Calculated properties

| compound | case | method | remark | ΔΦBn (top interface, vs. stoichiometric interface) [eV] |
|---|---|---|---|---|
| wurtzite-phase Al₀.₆₇Sc₀.₃₃N(0001) layer between two platinum (111) contacts held at the same potential | 8 cation planes thick, ordered alloy with zigzag chains of the rarer cation, fcc Pt strained to fit the film, abrupt single-domain model, with 1 N removed and 1 O added for each outermost cation at its top interface, polarized toward the top interface | TASK on r2SCAN+rVV10 geometries | not checked against measurements; a band edge is near the Fermi level in r2SCAN+rVV10, so carriers may spill into the film | -2.61 |
| short-circuited Mo(110)/Pca2_1-Hf₀.₅Zr₀.₅O₂(001)/Mo(110) heterostructure | single-domain ordered alloy 8 cation planes thick, atomically sharp interfaces, body-centered cubic molybdenum strained to the film, top contact with lanthanum replacing every outermost cation and 1/2 oxygen removed per replaced cation, polarization measured from cubic fluorite and directed toward that contact | LDA on r2SCAN+rVV10 geometries | not checked against measurements | 0.02 |
| short-circuited Ru(0001)/Pca2_1-HfO₂(111)/Ru(0001) heterostructure | 6 cation planes thick, hcp Ru strained to fit the film, abrupt single-domain model, polarization counted from cubic fluorite, with 1/2 O removed and 1/2 F added for each outermost cation at its top interface, polarized toward the top interface | TASK on r2SCAN+rVV10 geometries | not checked against measurements | -0.11 |
| a shorted capacitor of polar (Pca21) ZrO2 (001) between W(110) electrodes | 8 cation planes thick, bcc W strained to fit the film, abrupt single-domain model, polarization counted from cubic fluorite, with 1/2 O removed and 1/2 F added for each outermost cation at its top interface, polarized toward the top interface | r2SCAN+rVV10 | not checked against measurements | -0.38 |
| short-circuited W(110)/Pca2_1-Hf₀.₅Zr₀.₅O₂(001)/W(110) heterostructure | 8 cation planes thick, ordered alloy, bcc W strained to fit the film, single domain, polarization counted from cubic fluorite, with Ga in place of all the outermost cations and 1/2 O removed for each outermost cation at its top interface, polarized away from the top interface | RPBE on r2SCAN+rVV10 geometries | not checked against measurements; an interface reacted | 1.27 |
| ferroelectric Pca2_1 ZrO₂(001) film sandwiched between Ti-terminated TiN(111) electrodes under short-circuit conditions | 8 cation planes thick, rock-salt TiN strained to fit the film, abrupt single-domain model, polarization counted from cubic fluorite, with 1/2 H added for each outermost cation at its top interface, polarized away from the top interface | RPBE on r2SCAN+rVV10 geometries | not checked against measurements; a band edge is near the Fermi level in r2SCAN+rVV10, so carriers may spill into the film; electrons in the film probably pin an interface's barrier; a band edge is near the Fermi level in r2SCAN+rVV10, so carriers may spill into the film in the reference capacitor; electrons in the film probably pin an interface's barrier in the reference capacitor | -0.10 |
| ferroelectric orthorhombic (Pca2_1) Hf₀.₅Zr₀.₅O₂(111) sandwiched between short-circuited Rh(111) electrodes | 6 cation planes thick, ordered alloy, fcc Rh strained to fit the film, abrupt single-domain model, polarization counted from cubic fluorite, with 1/2 O removed and 1/2 F added for each outermost cation at its top interface, polarized toward the top interface | r2SCAN+rVV10 | not checked against measurements | -0.16 |
| ferroelectric orthorhombic (Pca2_1) Hf₀.₅Zr₀.₅O₂(111) sandwiched between short-circuited Pt(111) electrodes | 6 cation planes thick, ordered alloy, fcc Pt strained to fit the film, abrupt single-domain model, polarization counted from cubic fluorite, with 1/2 H added for each outermost cation at its top interface, polarized toward the top interface | LDA on r2SCAN+rVV10 geometries | not checked against measurements; an electrode reconstructed; an electrode reconstructed in the reference capacitor | -0.22 |